Calculated properties

1. As-vacancy defect near the Al2O3–In0.5Ga0.5As(001) (cation-terminated) interface, 7.9 Å into the In0.5Ga0.5As from interface 1, the upper cation-terminated (001) face of In0.5Ga0.5As against Al2O3, at a site bonded to 2 Ga + 2 In: DFT-HSE06 (remark: one site in one model; one charge is only metastable; not converged with the cell's size; this method missed its lab check; includes rebonding) vertical level above valence band of In0.5Ga0.5As (charge 0 to -1) 1.10 eV, relaxation energy after the vertical transition (charge 0 to -1) 0.43 eV, vertical level above valence band of In0.5Ga0.5As (charge -1 to 0) 0.35 eV, relaxation energy after the vertical transition (charge -1 to 0) 0.33 eV, mass-weighted displacement ΔQ between the charge states (0/-1) 8.2 amu^½ Å